Calculated properties

Mn3FeN (Pm-3m) | DFT-r2SCAN | abs. cross section per particle volume (small sphere in water, 400–700 nm) 16 μm²/μm³ | abs. cross section per particle volume (small sphere in water, 700–1350 nm) 5.6 μm²/μm³